compound, symmetry, system, functional, remark, result
α-aluminum(III) oxide, -, "defect pair of a C-for-Al substitution and a F-for-O substitution, charge +3, spin 1/2, about C1 symmetry, nucleus: O with 3 Al at 1.88 to 2.00 Å, with the most spin", DD-PBE0 on HSE06 geometries, -, ¹⁷O A_iso -59.6 MHz; anisotropic ¹⁷O hyperfine coupling constant b (A∥ = a + 2b) -125 MHz; eQV_zz/h at the ¹⁷O nucleus -12.9 MHz; net spin within the atom's Voronoi cell 0.802 electrons
hafnium zirconate, #7, "Cr-for-Hf substitution, polar orthorhombic phase, Hf and Zr in alternate (001) planes, charge +1, spin 1/2, about C1 symmetry, nucleus: O with 1 Cr at 1.94 Å, 2 Zr at 2.17 to 2.30 Å and 1 Hf at 2.41 Å, 1.94 Å from the atom with the most spin", HSE06, may be spin-contaminated, ¹⁷O A_iso 3.10 MHz; anisotropic ¹⁷O hyperfine coupling constant b (A∥ = a + 2b) -6.08 MHz; eQV_zz/h at the ¹⁷O nucleus -3.69 MHz; quadrupolar asymmetry parameter η_Q 0.52; net spin within the atom's Voronoi cell -0.008 electrons; net s-electron spin within the atom's projector augmented-wave sphere -0.001 electrons